Electrons in the conduction band of C₇H₉N₂NaO₆ (P1̄) was studied in HSE06 + spin-orbit coupling (remark: The electrons are so heavy that they may hop rather than move in bands, which the calculation assumes), where its thermoelectric power at room temperature and a carrier density of 1e+18 cm⁻³ equals -753 μV/K, its thermoelectric power at room temperature and a carrier density of 1e+19 cm⁻³ equals -555 μV/K, its thermoelectric power at room temperature and a carrier density of 1e+20 cm⁻³ equals -355 μV/K and its thermoelectric power at room temperature and a carrier density of 1e+21 cm⁻³ equals -141 μV/K.

Holes in Y2CH2 (P-3m1) was studied in r2SCAN + spin-orbit coupling (remark: The undoped crystal's own electrons and holes change the coefficient by 10 μV/K or more up to 10²⁰ per cm³ at 300 K, up to 10²⁰ at 600 K and up to 10²⁰ at 900 K, and the second set's often at heavier doping and lower temperature too. Those values, of which some even have their sign reversed, hang on the overlap, and on giving electrons and holes the same relaxation time. r2SCAN can close a real gap. HSE06 gives these bands no gap), where its thermoelectric power at room temperature and a carrier density of 1e+18 cm⁻³ equals -27 μV/K, its thermoelectric power at room temperature and a carrier density of 1e+19 cm⁻³ equals -27 μV/K, its thermoelectric power at room temperature and a carrier density of 1e+20 cm⁻³ equals -22 μV/K and its thermoelectric power at room temperature and a carrier density of 1e+21 cm⁻³ equals 5 μV/K.